First-principles data

Q: What does r²SCAN give for Ta2NiGe in P21/m?
A: The electrons per atom (filled shells, Ta 5d) is 4.1, the band centre from the Fermi level (filled shells, Ta 5d) is -2.45 eV, the electrons per atom (filled shells, Ni 3d) is 8.7, the band centre from the Fermi level (filled shells, Ni 3d) is -2.55 eV, the electrons per atom (filled shells, Ge 4s) is 1.3 and the band centre from the Fermi level (filled shells, Ge 4s) is -9.87 eV.

Task: estimate the r²SCAN result for intermetallic ScTa3Ru4 in Pmmm.
Answer: states at the Fermi level 0.77 per eV per atom

Q: What does r2SCAN+U give for Co5AlO8 (cobalt aluminum oxide) in R-3m?
A: The volume is 9.5 Å³/atom.

Task: estimate the HSE06 result for KCd2AlF8 (potassium cadmium aluminum fluoride) in P2/m.
Answer: theoretical least direct gap 5.71 eV and theoretical band gap with spin-orbit coupling 5.70 eV